Computed values

B3Al3P2Sb4 (space group P3m1) by hybrid DFT (HSE06) → wavenumber of the lowest-lying optical phonon at the Brillouin zone centre (negative if imaginary) -36.73 cm-1
Hf2InN (space group P63/mmc) by DFT (PBEsol) → wavenumber of the lowest-lying optical phonon at the Brillouin zone centre (negative if imaginary) 50.39 cm-1, 300 K lattice-scattering resistivity in the basal plane 22.10 uOhm cm, e-ph resistivity at 300 K (I ∥ c) 25.24 uOhm cm, electron-phonon coupling parameter 0.329, electronic mean free path ℓ at 300 K 8.373 nm
Ti2Se (titanium selenide) (space group P63/mmc), biaxially strained by -2.4% in the (0001) plane by hybrid DFT (HSE06) → wavenumber of the lowest-lying optical phonon at the Brillouin zone centre (negative if imaginary) 105.3 cm-1
Cd3ZnTe4 (space group R3m) by PET-MAD-S 1.6+D3(BJ) (machine-learned potential) → wavenumber of the lowest-lying optical phonon at the Brillouin zone centre (negative if imaginary) 22.53 cm-1, directionally averaged lattice thermal conductivity κ_L at 300 K 3.729 W m-1 K-1, phonon thermal conductivity perpendicular to the c-axis at 300 K 4.070 W m-1 K-1, lattice contribution to the c-axis thermal conductivity at 300 K 3.047 W m-1 K-1, lattice thermal conductivity (κ_xx + κ_yy + κ_zz)/3 at 300 K with one isotope per element 3.788 W m-1 K-1